compound; symmetry; system; functional; remark; result; experiment
R-diniobium pentoxide; -; -2% (010) biaxial strain; DFT-PBEsol; -; calculated direct band gap 2.642 eV; unstrained Nb2O5 (orthorhombic, Pbam): band gap = 3.5 eV
Br6C4; #12; -; MACE-MPA-0+D3(BJ) (machine-learned potential); doubtful: it relaxed to a cell whose proportions differ from the given one's by over 8%; V/N 34.3 Å3/atom; -
Zr2ZnN; Cmcm; -; DFT-PBEsol; -; ΘD (elastic) 464.8 K; -
C2Si2Ta3Ti; #156; -; HSEsol; -; calculated bandgap 0.00 eV; -
MgCdZn2O4 (magnesium cadmium zinc oxide); #160; +1% (11-20) biaxial strain; DFT-PBEsol; -; V/N 13.0 Å3/atom; -
FeO7P3; #20; -; DFT-PBEsol; "not the ground state; doubtful"; heat of formation -1.11 eV per atom; -
LiYI4 (lithium yttrium iodide); #11; -; rev-vdW-DF2; -; relative energy vs. P2/m ordering 72.19 meV per atom; -
Ti5C4 (titanium carbide); #87; -; DFT-PBEsol; -; V/N 11.1 Å3/atom; -
Al2Ga6S3Se5; #156; +3% (0001) biaxial strain; DD-RSH-CAM; -; calculated bandgap 1.93 eV; -
LiCd2GaS4; I-42m; -; WC; -; effective mass of electrons 0.20 m0; -
PdNi2CoIn2; Cmmm; -; DFT-r2SCAN; -; net spin moment 0.51 Bohr magnetons per atom; -
MgAgZn2Te4 (magnesium silver zinc telluride); #40; -; PET-MAD-S 1.6 (machine-learned potential); -; "G_Hill 12.87 GPa; E_Hill 35.06 GPa; Poisson's ratio (Hill) 0.362; longitudinal wave speed cL in a polycrystal 3.355 km/s; polycrystalline transverse sound velocity 1.560 km/s; ΘD (elastic) 167.7 K"; -
Br7STa3; #8; -; r2SCAN+D3(BJ); -; "minimum first-shell distance around Ta 2.392 Å; longest center-to-vertex distance in the Ta coordination polyhedron 2.844 Å"; -
TaTi3Bi2P2 (tantalum titanium bismuth phosphide); #156; -; PET-MAD-S 1.6 (machine-learned potential); -; B0 116 GPa; -
Nb-Fe-Ir-Ni compound NbFeIrNi; #47; -; PET-OMat-S (machine-learned potential); -; B0 199 GPa; -
Cr2S3Se; P3m1; -0.5% biaxial strain in the (0001) plane; rev-vdW-DF2; -; "mh* (harmonic average over directions) 2.362 m0; strain-induced change in total energy 0.681 meV per atom; average in-plane stress (tensile positive) -1.202 GPa"; -
Ti2BiSb3 (titanium bismuth antimonide); #42; under biaxial strain of +1% in the (001) plane, other dimensions fixed; DFT-r2SCAN; -; "electronic density of states near the Fermi level (within about 0.2 eV) 0.313 states/eV per atom; strain-induced change in total energy 2.562 meV per atom; average in-plane stress (tensile positive) 1.971 GPa"; -
Ag3Cu4; I4/mmm; -; PET-OMat-S (machine-learned potential); -; heat of formation 0.05 eV per atom; -
Bi2CdKMgNa; #25; -; MACE-MPA-0 (machine-learned potential); -; heat of formation -0.36 eV per atom; -
C5H3At2N; Fmm2; -; r2SCAN+D3(BJ); -; V/N 16.7 Å3/atom; -
La-Sn compound La4Sn3; #148; -; DFT-PBEsol; -; "single-crystal elastic constant C33 52.88 GPa; single-crystal elastic constant C44 29.04 GPa; Poisson's ratio (Hill) 0.314; longitudinal wave speed cL in a polycrystal 3.288 km/s; polycrystalline transverse sound velocity 1.711 km/s; ΘD (elastic) 179.9 K"; -
MnHg3S2Te2; R-3m; -; PBEsol+DMFT; -; "largest persistent d-electron local moment in the paramagnet 4.772 μ_B; largest instantaneous d-shell magnetic moment 4.797 μ_B"; -
HF; Fm-3m; at 1.5 GPa; DFT-HSE06; -; "optical absorption threshold at 10 per micron 5.843 eV; power reflection coefficient at 589 nm 9.187 %; n(589 nm) 1.870; 589 nm extinction coefficient 0.000; n(193 nm) 2.255; 193 nm extinction coefficient 0.213"; -
zirconium dodecaboride (ZrB12); #225; -1.2% (111) biaxial strain; DFT-HSE06; -; "electronic density of states near the Fermi level (within about 0.4 eV) 0.085 states/eV per atom; strain-induced change in total energy 4.711 meV per atom; average in-plane stress (tensile positive) -8.384 GPa"; -